mBEEF gives a neutral Se vacancy (VSe) (site 2 of 2) in ordered PbSe0.75Te0.25 [I4/mmm, tetragonal] (32-atom cell, from the pure elements) (remark: doubtful: it includes the strain energy of another functional's geometry) a defect formation energy of 2.39 eV. PET-OMAD-S (machine-learned potential) gives a neutral Nb vacancy (VNb) (site 1 of 3) in ordered Ta0.25Nb0.75P [Cm, monoclinic] (24-atom cell, from the pure elements) a defect formation energy of 3.89 eV. DFT-HSE06 gives a neutral Ni vacancy (VNi) (next to 5 Ge, 4 Ni and 4 Pd) in Pd3Ni5Ge4 [Pm, monoclinic] (24-atom cell, from the pure elements) (remark: doubtful: it includes the strain energy of another functional's geometry) a defect formation energy of 0.73 eV. DFT-PBEsol gives a neutral O vacancy (VO) (site 2 of 3) in Sr2CoReO6 [P2_1/c, monoclinic] (40-atom cell, from the pure elements) (remark: not the ground state; doubtful) a defect formation energy of 4.46 eV. DFT-PBEsol predicts that a neutral Au antisite on the Pd site (AuPd) (4-fold site) in La2Pd3AuAs4 [P-4m2, tetragonal] (30-atom cell, from the pure elements) has a defect formation energy of 0.79 eV. PET-OMAD-S (machine-learned potential) gives a neutral Ag vacancy (VAg) (next to 2 Zn) in Ca2Ag5Zn2 [P4/mmm, tetragonal] (36-atom cell, from the pure elements) a defect formation energy of 0.63 eV. MACE-MPA-0+D3(BJ) (machine-learned potential) predicts that a neutral Al vacancy in ScGa2AlN4 [Amm2] (32-atom cell, from the pure elements) has a defect formation energy of 8.08 eV. r²SCAN+rVV10 gives a neutral Ni antisite on the Mg site (NiMg) in MgRuNiGa [F-43m, cubic] (32-atom cell, from the pure elements) (remark: doubtful) a defect formation energy of 0.37 eV.